Calculated properties

crystal & case & theory & remark & Gibbs energy change under standard-state conditions at 25 °C [kJ mol⁻¹] \\
\hline
the aqueous conversion of [Ca(HO2)(H2O)6]⁺ (distorted dodecahedral, singlet, ligand bound by 1 O and 1 OH, protonated at coordinated O) to [Ca(HO2)(H2O)5]⁺ (pentagonal bipyramidal, singlet, ligand bound by 1 O and 1 OH, protonated at coordinated O) & balanced by liquid water; ligand, in any protonation state: peroxide & PBE0-D3(BJ)/SMD//B3LYP-D4 with no outer waters & not checked against measurements & -9.4 \\